When YB2C2 [P4/mbm] (r2SCAN structure) is calculated with r²SCAN+SOC, the ρ₀λ product along a (constant mean free path approximation) is 15.3 ×10⁻¹⁶ Ω m², the product of bulk resistivity and electron mean free path for current along c, with constant mean free path is 14.1 ×10⁻¹⁶ Ω m² and the product of bulk resistivity and electron mean free path ρ0λ (constant λ, conductivity averaged over directions) is 14.8 ×10⁻¹⁶ Ω m².

We ran rev-vdW-DF2 on SiHCl2 on Si-terminated CoSi2(111) with 6.3 preadsorbed CH2CHCH2 per nm² (1.12 nm² cell) (remark: this method missed its lab check on clean surfaces; the surface itself rearranges; an adsorbed state may be short-lived; the search may have missed a lower arrangement of the layer) and found that its formation energy w.r.t. HCl(g) + SiH4(g) + H2(g) is -0.45 eV.

When NH on Ir(111) with one fcc-hollow O per four surface Ir atoms in a (2×2) arrangement (coverage 0.98 per nm², intact) is calculated with RPBE, the shortest N_ads–Ir_surf bond distance is 2.00 Å.

When CCHCHCHC on Mo(110) is calculated with rev-vdW-DF2 (remark: this method missed its lab check), the formation energy (reference species: CH4(g), H2(g)) is 3.64 eV.

We ran PBEsol with a finer k-mesh on r²SCAN+rVV10 geometries on a shorted MIM structure with TiC(001) plates and a (001)-oriented P4mm BaTiO3 insulator (17 cation planes thick, ending in TiO2, rock-salt TiC strained to fit the film, abrupt single-domain model) (remark: the same calculation in r2SCAN+rVV10 missed its lab check; the electrode is strained by up to 8.2%; carriers spilled into the film in r2SCAN+rVV10, so barriers and fields reflect a pinned band edge, not the interface; includes any change in the interface's bonding) and found that its electron barrier change ΔΦn upon polarization switching (away from the electrode minus toward it) is 0.80 eV.

When the gas-phase dissociation InMe(NiPr2) → In(NiPr2) + CH3 is calculated with r²SCAN-D4//ωB97X-D3(BJ) (remark: not checked against measurements), the bond dissociation energy at 0 K is 0.67 eV.

When regular network O atom close to the interface of amorphous HfO2 on amorphous InGa3Zn2O8 (2.0 Å into the amorphous HfO2 from interface 1, total charge +1, reaction: O-H → H on another O, sought towards the channel's middle) is calculated with HSE (remark: one path at one site in one model; the reactants have a lower arrangement; not checked against measurements), the ETS − EIS is 0.36 eV.

We ran r²SCAN+rVV10 on Zn/O co-substituted wurtzite Al0.67Sc0.33N (8.33% of cation sites Zn, 8.33% of anion sites O) (stress-free, one quasi-random Al28Sc16Zn4N44O4 cell) and found that its mean atomic charge of Al from Bader analysis is 2.50 e, its mean atomic charge of Sc from Bader analysis is 1.90 e, its mean atomic charge of Zn from Bader analysis is 1.09 e, its mean atomic charge of N from Bader analysis is -2.25 e and its mean atomic charge of O from Bader analysis is -1.46 e.

When substitutional Si on the Ta site 0.6 Å below the N-terminated ε-TaN(10-11) surface is calculated with rev-vdW-DF2, the z(Si) − z(top atoms of clean surface) is -0.58 Å, the shift of Si from its lattice site is 0.50 Å, the minimum Si–N interatomic distance is 1.79 Å, the AIM atomic charge q_Si is 1.12 e and the largest atomic displacement in the host lattice is 0.20 Å.

We ran r²SCAN on interstitial O in W [Im-3m] (under 1 bar each of H2O and H2, if no compound forms) (remark: this method missed its lab check on heats of solution) and found that its base-10 logarithm of the solid solubility of oxygen at 100 °C in atoms per matrix atom is -44.8, its base-10 logarithm of the solid solubility of oxygen at 400 °C in atoms per matrix atom is -25.6 and its base-10 logarithm of the solid solubility of oxygen at 800 °C in atoms per matrix atom is -16.5.

When an O atom (bonded to 2 In and 1 Ga; 3.28 Å from the defect) at an O vacancy holding one H (charge -1; as H on metal; the missing O was bonded to 3 In; nearest metals In at 1.9 Å, In at 1.9 Å, In at 2.0 Å, Zn at 2.9 Å and Ga at 3.5 Å) in amorphous InGaZnO4 (cooled at 3 K/ps) is calculated with HSE06 on r²SCAN geometries (remark: such values missed their lab check; a learned potential made the glass; metals trap two of the electrons, and in HSE06 such forms are almost never as stable as charge +1; includes a lasting rearrangement of the glass), the ¹⁷O quadrupolar coupling constant C_Q is 5.48 MHz.

When one impact of a neutral 5 eV F atom on adsorbate-free buckled-dimer Si(100)-p(2×2) surface (incident along the normal, on a line that passes 1.79 Å from Si at the top and 0.84 Å from Si 1.4 Å below the top, slab at 0 K, at the moment of the greatest force on the projectile) is calculated with RPBE on r²SCAN geometries (remark: not checked against measurements; one trajectory, not a mean), the P.E. w.r.t. the resting slab and a non-interacting projectile is -0.44 eV.

We ran B2GP-PLYP-D3(BJ)//ωB97X-D3(BJ) on the gas-phase dissociative electron attachment e⁻ + SnCp(OH) → SnCp + OH⁻ (remark: not checked against measurements) and found that its thermodynamic threshold (T = 0 K) is 2.28 eV.

When the reaction [C8H11O2Si]* + Mo(CO)6 → [C8H11O2Si]Mo(CO)5* + CO at a full inhibitor layer of trimethoxy(phenyl)silane (bound by SiPh(OMe)3 + H* → SiC8H11O2* + CH4O; 2.1 per nm²), less one molecule per cell, on a-SiO2 with an OH site density of 4.1 sites/nm² (1.45 nm² cell, gas at 10 Pa) is calculated with transition-state theory on HSE06-D3(BJ)//r²SCAN+rVV10 (remark: not checked against measurements; one patch of a glass that a learned potential made; the reference layer relaxed to a lower form; the slab has a lower form; with estimated vibrations), the lg(k/s⁻¹) for the reaction starting from the adsorbed state, 250 °C is -5.2.

We ran PBE0-D3(BJ)//ωB97X-D3(BJ) on the gas-phase dissociative ionization e⁻ + BiI2 → BiI + I⁺ + 2 e⁻ (remark: not checked against measurements) and found that its thermodynamic threshold (T = 0 K) is 12.16 eV.

We ran transition-state theory on r²SCAN+rVV10 on the reaction Mo(MeCp)(CO)2(NO) → C8H6MoNO3* + H* (by C-H scission; Mo(MeCp)(CO)2(NO) = dicarbonyl(methylcyclopentadienyl)(nitrosyl)molybdenum) on Cu2O(100) with 5.6×10¹⁴ cm⁻² bridging OH (copper native oxide model) (1.43 nm² cell, gas at 10 Pa) (remark: this method missed its lab check on sticking probabilities; a lower path may exist; with estimated vibrations) and found that its log10 of the forward prefactor in s⁻¹ at 250 °C, with the adsorbed state as the initial state is 12.3 and its lg(k/s⁻¹) for the reaction starting from the adsorbed state, 250 °C is -2.2.